Computed values

Crystal, Space group, measured, Method, Remark, Enthalpy of formation [eV atom⁻¹]
Ga2MgTe4, Ama2, -, BLYP+D3(BJ), doubtful: it includes the strain energy of another functional's geometry, -0.45
Pd2SbY, P63/mmc, -, PBEsol, -, -0.92
Hf2VGe2, P4/mbm, -, HSE06, -, -0.67
CrPdSe4, P2/m, -, r2SCAN, doubtful: it includes the strain energy of another functional's geometry, -0.47
ordered Mo0.25W0.75Co2, P-4m2, -, PBEsol, -, -0.02
Al3Cu3Ru4, Cm, -, PBEsol, -, -0.13
S4Se2Sn2Ti, C2/m, -, SG4, doubtful: it includes the strain energy of another functional's geometry, -0.62
Ni4Pb4Y3, Immm, -, MACE-MPA-0 (machine-learned potential), -, -0.30
TiNbPd4, C2/m, -, PBEsol, -, -0.54
Al5In2P7, R3m, -, PBEsol, -, -0.45
SSn, Imm2, SSn (Pnma): formation enthalpy -100 kJ/mol (298 K), HSE06, doubtful: it includes the strain energy of another functional's geometry, -0.36
Ge4IrPd2, P-1, -, LDA, doubtful: it includes the strain energy of another functional's geometry, -0.29
CuO2, R-3m, -, SevenNet-0 (machine-learned potential), doubtful: it includes the strain energy of another functional's geometry, -0.07
BaIrO6Pb, P312, -, LDA, doubtful: it includes the strain energy of another functional's geometry, -1.53
ScAg2O4, I41/a, -, r2SCAN, -, -1.42
AlCdPt6, P4/mmm, -, r²SCAN-L, -, -0.43
Pd5Sn, C2/m, -, MACE-MPA-0 (machine-learned potential), -, -0.35
RbSbSr, P63/mmc, -, r2SCAN, -, -0.93
delafossite AgAlO2, R-3m, -, BLYP, -, -2.17
Sb4Se7Sn, P-3m1, -, r²SCAN+rVV10, -, -0.30
AsF4Rb, C2, -, SevenNet-l3i5 (machine-learned potential), -, -2.48
CaCs2Cu2S4, C2/m, -, LDA, -, -1.21
Sc2CuO4, I4/mmm, -, PBEsol, -, -2.61
BaZnIn, P63/mmc, -, r2SCAN, -, -0.41